According to PBE, Na3H6TaO7 (space group R3) (under biaxial strain of +0.8% in the (0001) plane) has a perpendicular strain ε_⊥ along the (0001) normal of -0.365 %. At the r2SCAN level, CsMnI3 (space group P63/mmc) (+1% biaxial strain in the (0001) plane) shows a perpendicular strain ε_⊥ along the (0001) normal of -0.289 %. According to PBEsol, InGa2AlO6 (space group R3) (-1.5% biaxial strain in the (0001) plane) has a perpendicular strain ε_⊥ along the (0001) normal of 1.172 %. At the r²SCAN+rVV10 level, brucite-type H2CoO2 (under biaxial strain of -1.6% in the (0001) plane) shows a perpendicular strain ε_⊥ along the (0001) normal of 1.447 %.